First-principles data

1. Ca2HgCdS4 (R-3m): r2SCAN+rVV10 net spin moment 0.00 Bohr magnetons per atom
2. Ta7Cu6LuO22 (P2/c): r2SCAN+U net spin moment 0.00 Bohr magnetons per atom
3. Re2B (P63/mmc): r²SCAN net spin moment 0.00 Bohr magnetons per atom
4. NiThSi (P6_3/mmc): r²SCAN net spin moment 0.00 Bohr magnetons per atom
5. BeZnSb4 (P41): r²SCAN net spin moment 0.00 Bohr magnetons per atom
6. Ag3Ge5P6 (I-43m): r2SCAN+rVV10 net spin moment 0.00 Bohr magnetons per atom
7. CuNb2Hf (C2/m): r²SCAN net spin moment 0.00 Bohr magnetons per atom
8. SnGaNaN2 (P6_3mc): HSE06 net spin moment 0.00 Bohr magnetons per atom
9. NiAs-type magnesium selenide (P6_3/mmc): r²SCAN net spin moment 0.00 Bohr magnetons per atom
10. GaZn2Ni2 (P-3m1): r²SCAN net spin moment 0.00 Bohr magnetons per atom
11. NiLaO (R-3m): r²SCAN net spin moment 0.00 Bohr magnetons per atom
12. Sn2CdCu5Te4Se4 (P-42m): r²SCAN net spin moment 0.00 Bohr magnetons per atom
13. AgPt9CsGeAs2 (Amm2): r²SCAN net spin moment 0.00 Bohr magnetons per atom
14. TcNiO3 (R-3): r2SCAN+U (remark: the magnetic order is undecided) net spin moment 0.00 Bohr magnetons per atom
15. Fe3Rh (Pm-3n): r²SCAN net spin moment 2.35 Bohr magnetons per atom; vs experiment: Fe0.75Rh0.25 (alloy): saturation moment per atom 2.39 μB (0 K)
16. IrSr2 (Fm-3m): r²SCAN net spin moment 0.00 Bohr magnetons per atom
17. BaCeN2 (R-3m): r²SCAN net spin moment 0.00 Bohr magnetons per atom
18. Bi3Lu4 (I-43d): r2SCAN+rVV10 net spin moment 0.40 Bohr magnetons per atom
19. CaCo2O4 (P2/m): r²SCAN net spin moment 0.00 Bohr magnetons per atom
20. MoVNaO6 (P1): r2SCAN+rVV10 net spin moment 0.00 Bohr magnetons per atom
21. Cu2RbI3 (Cmcm): r2SCAN+rVV10 net spin moment 0.00 Bohr magnetons per atom
22. Lu2Li2NaCsO5 (Cmcm): HSE06 net spin moment 0.00 Bohr magnetons per atom
23. TmHS (P-6m2): r²SCAN (remark: 4f moments left out) net spin moment 0.00 Bohr magnetons per atom
24. Cu4AgNa3O8 (Pmm2): r2SCAN+U net spin moment 0.00 Bohr magnetons per atom
25. Mg2CaAsP (P3m1): r²SCAN net spin moment 0.00 Bohr magnetons per atom
26. TiSb2O5 (C2/c): r2SCAN+rVV10 net spin moment 0.00 Bohr magnetons per atom
27. VW2B6 (R-3m): r²SCAN net spin moment 0.00 Bohr magnetons per atom
28. molybdenum tetraboride (Immm): r²SCAN net spin moment 0.00 Bohr magnetons per atom
29. Ta2ReRh (Fm-3m): LDA net spin moment 0.00 Bohr magnetons per atom
30. Ag3Ba2KTe6 (Pmmn): r2SCAN+rVV10 net spin moment 0.00 Bohr magnetons per atom
31. BiY4CsTe4 (R-3m): r²SCAN net spin moment 0.00 Bohr magnetons per atom
32. Pb2MgMoO6 (Pnma): r2SCAN+U net spin moment 0.00 Bohr magnetons per atom